compound & space group & functional & volume per atom [Å³ per atom] \\
\hline
CuTiO2 & R-3m & PBEsol & 10.9 \\